Calculated properties

We ran r2SCAN shifted to the HSE06 gap on NiAl2S4 (Imma) and found that its refractive index at long wavelengths is 2.59, its electronic permittivity is 6.70, its refractive index at 589 nm is 2.92, its birefringence at long wavelengths is 0.034, its birefringence at 589 nm is 0.140 and its onset of direct absorption at 1 per μm is 2.25 eV. When BaSr2Pt7B2 (R-3m) is calculated with r²SCAN, the absorption of a small sphere in water (400 to 700 nm) is 21 μm²/μm³ and the absorption of a small sphere in water (700 to 1350 nm) is 4.3 μm²/μm³. When monoclinic LiFe2P3O10 (P21/m) is calculated with r2SCAN+U, the Curie Weiss temperature is -2.5 K. When Ag2SnGeBr6 (R3) is calculated with r2SCAN+rVV10, the electron mass (in the ab plane) is 0.94 m_e and the electron mass (along c) is 0.71 m_e. We ran r2SCAN shifted to the HSE06 gap on monoclinic AgPu(SO4)2 (C2/m) and found that its onset of direct absorption at 1 per μm is 4.72 eV, its calculated onset above band gap is 1.00 eV, its onset of direct absorption at 10 per μm is 6.69 eV, its direct absorption at 589 nm is 0.00 per μm and its efficiency of an ideal solar cell 0.5 μm thick by direct absorption is 0.0 %. We ran r²SCAN on orthorhombic Y2Zn3Ge (Fmmm) and found that its permittivity at 633 nm (ε1) is -1.5 and its permittivity at 633 nm (ε2) is 14. When monoclinic K3La2AcSe6 (C2/m) is calculated with r2SCAN+rVV10, the electron mass (along b) is 0.60 m_e, the electron mass (at 6° from the normal to the bc plane) is 0.61 m_e and the electron mass (at 6° from c) is 0.68 m_e. We ran r2SCAN+rVV10 on monoclinic C14H14CoN8O2 (P21/c) and found that its elastic constant (C46) is -7.7 GPa. We ran r²SCAN on rhombohedral Ca3Ni8Cu (R-3m) and found that its field gradient Vzz (Cu) is -6.33 ×10²¹ V/m², its field gradient's asymmetry (Cu) is 0.00, its quadrupole coupling size (Cu) is 33.7 MHz and its highest NQR line (Cu) is 16.8 MHz. We ran r2SCAN+U on TlCrMo2O8 (Pnma) and found that its mean Bader charge (Tl) is 0.85 e, its mean Bader charge (Cr) is 2.00 e, its mean Bader charge (Mo) is 2.77 e and its mean Bader charge (O) is -1.05 e. We ran r2SCAN+rVV10 on triclinic C9H10Cl2CuN2 (P-1) and found that its electrons per atom (filled shells, N 2p) is 3.6, its band centre from the valence band top (filled shells, N 2p) is -5.00 eV, its electrons per atom (filled shells, H 1s) is 0.7, its band centre from the valence band top (filled shells, H 1s) is -5.86 eV, its electrons per atom (filled shells, Cu 3d) is 9.3 and its band centre from the valence band top (filled shells, Cu 3d) is -2.05 eV. When trigonal K3AgCd2Cl9 (P-3m1) is calculated with r2SCAN+rVV10, the volume is 27 Å³/atom.